Computed values

When GdYSiO5 [P21/c] is calculated with HSE, the calculated least direct gap is 6.64 eV, the density is 5.78 g/cm³ and the energy above competing phases is 15 meV/atom.